Calculated properties

heavily Tl-doped 4H-SiC (P6_3mc) with 2.78% substitution on the C sublattice (1.3×10²¹ cm⁻³), neutral dopant in a periodic supercell, hexagonal site with 4 Si neighbors, undoped r2SCAN lattice parameters, 3m site symmetry, without SOC / TASK on r2SCAN geometries (remark: not checked against measurements; another form is close in energy, and other methods may prefer it) / calculated first moment of the majority-spin Tl p-derived in-gap band, measured from the VBM 1.64 eV / calculated E$_{min}$ − E$_{VBM}$ of the majority-spin Tl p in-gap band 1.12 eV / calculated upper edge of the majority-spin thallium p level in the band gap above the valence-band maximum 2.36 eV / fractional occupation of the in-gap Tl p level in the majority spin channel 94 % / majority-spin Tl p gap-level weight on Tl 32 %